When NaZnBi intermetallic (#129) is calculated with DFT-r2SCAN, the net moment is 0.00 μB per atom. We ran DFT-r2SCAN on Li4Rh8Sn3 intermetallic (#221) and found that its net moment is 0.00 μB per atom. When CsCaCl3 (P63/mmc) is calculated with r2SCAN+rVV10, the net moment is 0.00 μB per atom. We ran DFT-r2SCAN on ThNbN2 (thorium niobium nitride) (#62) and found that its net moment is 0.00 μB per atom. When CeTa3O9 (cerium tantalum oxide) (#46) is calculated with DFT-r2SCAN, the net moment is 0.00 μB per atom. We ran r2SCAN+U on Ba3MnO5 (barium manganese oxide) (#140) and found that its net moment is 0.00 μB per atom. We ran DFT-r2SCAN on NaBi(BO3)2 (#167) and found that its net moment is 0.00 μB per atom. When NaFeO3 (Pm-3m) is calculated with DFT-r2SCAN, the net moment is 0.83 μB per atom. We ran DFT-r2SCAN on Li4NiCuN2 (lithium nickel copper nitride) (#191) (remark: the magnetic order is undecided) and found that its net moment is 0.13 μB per atom. When Hf3Pt intermetallic (#223) is calculated with DFT-PBE, the net moment is 0.00 μB per atom. When BeAuF5 (beryllium gold fluoride) (#15) is calculated with r2SCAN+rVV10 (remark: the magnetic order is undecided), the net moment is 0.00 μB per atom. When delafossite CuRhO2 (#166) is calculated with DFT-PBE, the net moment is 0.00 μB per atom. When Mn2Th4As3N4 (#139) is calculated with DFT-r2SCAN, the net moment is 0.00 μB per atom. We ran r2SCAN+U on Y2NiCrO6 (yttrium nickel chromium oxide) (#14) and found that its net moment is 0.00 μB per atom. We ran DFT-r2SCAN on AgMgPt2O6 (Cmmm) and found that its net moment is 0.00 μB per atom. When Na4VO4F (#4) is calculated with DFT-PBE, the net moment is 0.00 μB per atom.